DFT results

Formula & Space group & Case & Theory & Cubic forces at classical thermal displacements percent of harmonic & Four phonon percent of heat carrying phonons scattering & Tunnelling percent of conductivity \\
\hline
InCoAgF6 & P-31c, #163 & at 300 K & r2SCAN+U & 23 & 17 & 25 \\